Calculations on orthorhombic Co₁₁Fe₇ (#65) (compare: mixture) with PBEsol against the same mixture relaxed again yield a PBEsol energy relative to the mixture of competing phases of 33 meV atom⁻¹.
Calculations on Hf2GeSi3 (Pmmn) (compare: mixture) with PBEsol against the same mixture yield a PBEsol energy relative to the mixture of competing phases of -35 meV atom⁻¹.
With PBEsol against the same mixture relaxed again, we obtain for TlZr2S4 (P21/m) (compare: mixture) a PBEsol energy relative to the mixture of competing phases of -11 meV atom⁻¹.
With PBEsol against the same mixture relaxed again, we obtain for rhombohedral HfZnO₃ (#167) (compare: mixture) a PBEsol energy relative to the mixture of competing phases of 91 meV atom⁻¹.
Calculations on tetragonal Au₂Ta (#139) (compare: mixture) with PBEsol against the same mixture relaxed again yield a PBEsol energy relative to the mixture of competing phases of -6 meV atom⁻¹.
With PBEsol against the same mixture relaxed again, we obtain for rhombohedral WB₆O₁₂ (#148) (compare: mixture) a PBEsol energy relative to the mixture of competing phases of 44 meV atom⁻¹.
Calculations on Pt3SnBi2 (P63/mmc) (compare: mixture) with PBEsol against the same mixture relaxed again yield a PBEsol energy relative to the mixture of competing phases of 24 meV atom⁻¹.
Calculations on Pt3Rh6Se16 (P2/m) (compare: mixture) with PBEsol against the same mixture relaxed again yield a PBEsol energy relative to the mixture of competing phases of 48 meV atom⁻¹.